crystal  symmetry  theory  result
LiSrSmS3  C2/m  DFT-r2SCAN  average Bader charge of Li 0.90 e; average Bader charge of Sr 1.55 e; average Bader charge of Sm 1.94 e; average Bader charge of S -1.46 e
Sr3Ir4Ge4  I-43m, No. 217  DFT-r2SCAN  average Bader charge of Sr 1.39 e; average Bader charge of Ir -1.07 e; average Bader charge of Ge 0.03 e
LaTa3O9  P2_1/m, No. 11  DFT-r2SCAN  average Bader charge of La 2.25 e; average Bader charge of Ta 3.05 e; average Bader charge of O -1.27 e
Mn2Ga9  P21/c  DFT-r2SCAN  average Bader charge of Mn 0.28 e; average Bader charge of Ga -0.06 e
LiGaSiO4  Pna2_1, No. 33  DFT-r2SCAN  average Bader charge of Li 0.91 e; average Bader charge of Ga 1.99 e; average Bader charge of Si 3.32 e; average Bader charge of O -1.55 e
BaNiUS4  P-1, No. 2  DFT-r2SCAN  average Bader charge of Ba 1.51 e; average Bader charge of Ni 0.61 e; average Bader charge of U 2.13 e; average Bader charge of S -1.06 e
Ir3Zn  C2/m, No. 12  DFT-r2SCAN  average Bader charge of Ir -0.21 e; average Bader charge of Zn 0.64 e
SrNi2Rh  Pmmn, No. 59  DFT-r2SCAN  average Bader charge of Sr 1.37 e; average Bader charge of Ni -0.30 e; average Bader charge of Rh -0.78 e
NaMg2AlF8  Cmmm  DFT-r2SCAN  average Bader charge of Na 0.90 e; average Bader charge of Mg 1.80 e; average Bader charge of Al 2.64 e; average Bader charge of F -0.89 e
CaSnSeS  Pmm2, No. 25  r2SCAN+rVV10  average Bader charge of Ca 1.51 e; average Bader charge of Sn 0.98 e; average Bader charge of Se -1.30 e; average Bader charge of S -1.19 e
LiNiCo2F8  Cmmm, No. 65  r2SCAN+U  average Bader charge of Li 0.93 e; average Bader charge of Ni 1.52 e; average Bader charge of Co 1.80 e; average Bader charge of F -0.75 e
Ca2Fe3O8  P-1  r2SCAN+U  average Bader charge of Ca 1.63 e; average Bader charge of Fe 1.93 e; average Bader charge of O -1.13 e
Ca2LaAg3  Cmmm, No. 65  DFT-r2SCAN  average Bader charge of Ca 1.34 e; average Bader charge of La 1.27 e; average Bader charge of Ag -1.32 e
Zr2MnIr4Si3  P-4m2  DFT-r2SCAN  average Bader charge of Zr 1.82 e; average Bader charge of Mn 0.72 e; average Bader charge of Ir -2.07 e; average Bader charge of Si 1.31 e
ZrTi2Al2  P4/mbm, No. 127  DFT-r2SCAN  average Bader charge of Zr 0.70 e; average Bader charge of Ti 0.82 e; average Bader charge of Al -1.17 e
RbK3(SeO4)2  P-3m1, No. 164  DFT-r2SCAN  average Bader charge of Rb 0.89 e; average Bader charge of K 0.89 e; average Bader charge of Se 2.95 e; average Bader charge of O -1.18 e